1. anatase (TiO2), (N_O + Mg_Ti) complex, minimum-energy configuration at every charge state: hybrid DFT (HSE06) (remark: an unsure charge correction; the pair may not be bound; the supercell may bias an open shell's anisotropy; not checked against measurements) CTL (0/-3) referenced to the valence band edge, cell volume changed hydrostatically by +1.5% 2.487 eV, Fermi level above E_V at which the stable charge state changes between 0 and -3, with +2% biaxial strain in the (001) plane 2.382 eV, thermodynamic transition level (0/-3) relative to the valence band maximum, uniaxial stress along [100] giving +1% strain, energetically preferred orientation 2.458 eV